Computed values

According to rev-vdW-DF2, atomic O adsorbed on Rh(111) precovered with 4.0 CHC per nm² (1.01 nm² cell) (remark: the surface itself rearranges) has a shortest bond from adsorbate O to surface Rh of 1.99 Å.